We ran r2SCAN+rVV10 with HSE06 band edges on a Li$_{2}$O(111) [Fm-3m]/Mg$_{2}$PN$_{3}$(100) [Cmc2$_{1}$] junction and found that its valence-band offset (Li$_{2}$O minus Mg$_{2}$PN$_{3}$) is -1.79 eV and its conduction-band offset (Li$_{2}$O minus Mg$_{2}$PN$_{3}$) is -0.277 eV.

We ran r2SCAN+rVV10 with HSE06 band edges on a HfO$_{2}$(001) [P4$_{2}$/nmc]/C(100) [Fd-3m] junction and found that its valence-band offset (HfO$_{2}$ minus C) is -3.77 eV and its conduction-band offset (HfO$_{2}$ minus C) is -2.77 eV. When the interface of C with HfO2 is measured, the valence band offset is 2.6 eV (C's edge is the higher, 120 C ALD film on H-terminated diamond) and the conduction band offset is 2.7 eV (in size, 120 C ALD film on H-terminated diamond).

When Fm-3m LiF(100) on Pa-3 SrN2O6(100) is calculated with r2SCAN+rVV10 with HSE06 band edges, the valence-band offset (LiF minus SrN$_{2}$O$_{6}$) is -0.699 eV and the conduction-band offset (LiF minus SrN$_{2}$O$_{6}$) is 5.37 eV.

We ran r2SCAN on the interface between Si$_{0.7}$Al$_{0.3}$O$_{1.13}$N$_{0.48}$ and 4H-SiC (remark: a learned potential made the glass) and found that its dielectric layer mass density is 2.46 g/cm³ and its gate dielectric optical permittivity ε$_{opt}$ is 2.62.

We ran r2SCAN on Ba$_{2}$SrWO$_{6}$ (No. 12) and found that its ρ$_{calc}$ is 6.73 g/cm³, its E$_{compound}$ − E$_{competing}$ phases is -37 meV atom⁻¹ and its crystal binding energy relative to isolated atoms is 6.08 eV per atom.

We ran LDA on PbMg$_{2}$O$_{4}$ (No. 91) (compare: structure) and found that its theoretical E$_{g}$ (LDA) is 1.69 eV.

We ran r2SCAN+rVV10 with HSE06 band edges on Cr$_{2}$AlC(0001) [P6$_{3}$/mmc] on top of ZnS(110) [F-43m], lattice match 3 (remark: this method failed a lab check: a barrier's change between two metals on one substrate) and found that its φ$_{Bn}$ is 0.985 eV and its φ$_{Bp}$ is 2.42 eV.

When Al$_{2}$O$_{3}$ covered by CaTa is calculated with r2SCAN (remark: a learned potential made the glass), the work function of the separated electrode is 2.80 eV and the unrelaxed work of separation is 2.73 J/m^2.

We ran r2SCAN+rVV10 on PbS(100) [Fm-3m] on top of HfO$_{2}$(111) [Fm-3m] and found that its work of separation (WoS) is 0.532 J/m^2, its closest atomic contact across the interface is 2.56 Å and its dipole-induced potential shift at the interface is -0.757 eV.

We ran r2SCAN+rVV10 with HSE06 band edges on a Xe(110) [Fm-3m]/ZnCl$_{2}$(010) [Pna2$_{1}$] junction and found that its valence-band offset (Xe minus ZnCl$_{2}$) is 0.988 eV and its conduction-band offset (Xe minus ZnCl$_{2}$) is 2.39 eV.

When ZrTa2C2 (R-3m) is calculated with r2SCAN, the ΔE$_{f}$ is -0.83 eV per atom.

When BiTeI on WSi2N4 is calculated with r2SCAN+rVV10, the binding energy per unit area is 14.3 meV Å⁻², the van der Waals gap is 3.51 Å and the interface dipole (ID) is 0.0834 eV.

When Cr(110) [Im-3m] on top of BeS(110) [F-43m] is calculated with r2SCAN+rVV10 (remark: this method failed a lab check: work of separation), the work of separation (WoS) is 1.74 J/m^2.

We ran r2SCAN+rVV10 with HSE06 band edges on the TiN(001)–LiF(001) interface and found that its φ$_{Bn}$ is 4.40 eV.

When a RbF(100) [Fm-3m]/BaTe$_{3}$(100) [P-42$_{1}$m] junction, lattice match 2 is calculated with r2SCAN+rVV10 with HSE06 band edges, the valence-band offset (RbF minus BaTe$_{3}$) is -1.96 eV and the conduction-band offset (RbF minus BaTe$_{3}$) is 4.39 eV.

We ran r2SCAN+rVV10 on Pm-3m KZnF3(110) on Fd-3m Ge(110), fit 2 and found that its work of separation (WoS) is 0.921 J/m^2, its closest atomic contact across the interface is 1.84 Å and its dipole-induced potential shift at the interface is -0.228 eV.

When ThN(100) [Fm-3m] on top of CaS(100) [Fm-3m] is calculated with r2SCAN+rVV10, the closest atomic contact across the interface is 2.62 Å and the dipole-induced potential shift at the interface is 0.236 eV.

When the interface between AlO$_{0.33}$N$_{0.78}$ and GaN is calculated with dielectric-dependent PBE0 (remark: a learned potential made the glass), the theoretical band gap of the dielectric is 4.36 eV.

When Fm-3m CaF2(111) on R-3m RbHoO2(10-14) is calculated with r2SCAN+rVV10, the work of separation (WoS) is 0.621 J/m^2, the closest atomic contact across the interface is 2.38 Å and the dipole-induced potential shift at the interface is 1.24 eV.

When a bilayer with HfSe$_{2}$ on top of SiH is calculated with HSE06 with r2SCAN's spin-orbit shift, the theoretical energy gap of SiH is 2.91 eV and the theoretical energy gap of HfSe$_{2}$ is 1.13 eV.

When Ni(100) [Fm-3m] on top of LiF(100) [Fm-3m] is calculated with r2SCAN+rVV10 with HSE06 band edges (remark: this method failed a lab check: a barrier's change between two metals on one substrate), the φ$_{Bn}$ is 5.92 eV and the φ$_{Bp}$ is 5.93 eV.

When P42/mnm MgF2(110) on P-3m1 HfS2(0001), fit 2 is calculated with r2SCAN+rVV10 with HSE06 band edges, the valence-band offset (MgF$_{2}$ minus HfS$_{2}$) is -4.29 eV and the conduction-band offset (MgF$_{2}$ minus HfS$_{2}$) is 3.50 eV.

We ran r2SCAN+rVV10 on 1L-PbI$_{2}$ in contact with VN(100) and found that its unrelaxed work of separation W$_{sep}$ is 0.308 J/m^2, its equilibrium interlayer distance d$_{eq}$ is 3.35 Å, its contact work function is 3.79 eV and its vacuum level shift on adding the 2D layer is 0.0224 eV.

When a La$_{2}$O$_{3}$(110) [Ia-3]/ZnSe(110) [F-43m] junction is calculated with r2SCAN+rVV10 with HSE06 band edges, the valence-band offset (La$_{2}$O$_{3}$ minus ZnSe) is -1.64 eV and the conduction-band offset (La$_{2}$O$_{3}$ minus ZnSe) is 0.928 eV.